Fe₅Pt₃ (Cmmm, no. 65)
functional: DFT (r2SCAN)
bulk modulus: 201 GPa

KCuSe2 (Pmmm), (021) surface
functional: r²SCAN+rVV10
surface energy: 0.33 J/m²

BiInS₂ (R3̄m, no. 166)
functional: hybrid DFT (HSE06)
volume: 26.5 Å³ per atom

ZrP₂Se₆ (R3, no. 146)
functional: hybrid DFT (HSE06)
calculated band gap: 2.44 eV

ZrRhAs (F4̄3m, no. 216)
functional: DFT (r2SCAN)
bulk modulus: 160 GPa

MnNi₄Ga₃ (P4/mmm, no. 123)
functional: DFT (r2SCAN)
density: 8.64 g/cm³
energy above competing phases: 32 meV/atom
cohesive energy: 4.16 eV/atom
states at Fermi level: 0.48 per eV per atom

Ba₂Ti₃O₈ (C2/m, no. 12)
functional: r²SCAN+U
net magnetic moment: 0.00 μB per atom

BaMnC (P4/nmm)
functional: r²SCAN with spin-orbit coupling, self-consistent
self-consistent anisotropy constant K in r2SCAN: 2.04 MJ/m³
self-consistent anisotropy energy per magnetic atom in r2SCAN: 0.7797 meV

chalcopyrite zinc tin arsenide (102) (I4̄2d, no. 122)
functional: DFT (r2SCAN)
surface energy: 0.70 J/m²

CuCdAlS₃ (C222₁, no. 20)
functional: DFT (r2SCAN)
calculated band gap: 1.49 eV

LaIr₂Si₂ (I4/mmm, no. 139), temperature: 2300, phases: both
functional: DFT (r2SCAN)
remark: with its light atoms made heavier
mean diffusion coefficient of the melt's atoms at 2300 K, by ab initio dynamics: 2.8 10⁻⁵ cm²/s

HfSb (Cmcm)
functional: rev-vdW-DF2
density: 10.96 g/cm³
energy above competing phases: -95 meV/atom
states at Fermi level: 0.59 per eV per atom